compound  symmetry  case  theory  remark  result
La2Au4AgGa3  C222  Sn substituting for Ga (4-fold site), 1 in 9  r²SCAN  -  electronic density of states near the Fermi level (within about 0.4 eV) 0.528 states/eV per atom
Zr2S3  #12  neutral Zr vacancy (V_Zr) (site 1 of 3), in the sulfur-rich limit, using a cell of 30 atoms  r²SCAN  -  E_f -1.8 eV
CaMnAsH  #129  -  GGA-PBEsol  -  cell parameter a 3.784 Å; c-axis lattice parameter 8.135 Å; crystal density 4.873 g/cm3; average distance from each atom to its closest neighbor 2.310 Å; closest atom–atom distance 2.240 Å
MnHfAs2  #164  -  PET-OMat-S (machine-learned potential)  -  elastic tensor component C44 71.82 GPa; Poisson's ratio (Voigt–Reuss–Hill average) 0.226
Cd2Zn2SeTe3  #115  Bi-for-Te substitution (Bi_Te) (next to 4 Cd), on 1 of 12 sublattice sites  AM05  doubtful  net spin magnetization integrated over the cell 0.295 Bohr magnetons; maximum spin magnetic moment on a single atom 0.079 Bohr magnetons
LaZrNO2  #62  neutral interstitial N (N_i), 40-site supercell, all Δμ = 0 relative to the elemental phases  SevenNet-0+D3(BJ) (machine-learned potential)  -  E_f 0.8 eV
GaB2P3  Imm2  (100) surface, 5.1 Å film  N12  -  electron affinity (EA) 5.4 eV
IrRhNi2  I-4m2  Pd substituting for Rh, 1 in 9  r2SCAN+SOC  doubtful: it includes the strain energy of another functional's geometry  substitution energy 0.5 eV